Calculated properties

monoclinic BaCaMn₄As₄ [#6], under biaxial strain of +2% in the (001) plane | HSE06 | magnetic moment per atom 0.0 μB/atom
tetragonal AsGaO₂S [#99] | HSE06 | calculated lowest direct band-gap energy E_dir 2.831 eV | direction-averaged hole mass m_h (harmonic mean) 0.537 m_e
monoclinic SnSeO₅ [#15] | r2SCAN | median ħω of optical transitions 9.384 eV
cubic Pt₃Al, under biaxial strain of +1% in the (111) plane | PET-MAD-S 1.6 (machine-learned potential) | volume 15 A^3/atom